Computed values

According to DFT (r2SCAN), T′-lanthanum cuprate (start: r²SCAN) has a r²SCAN bandgap before the G₀W₀ correction of 0.38 eV.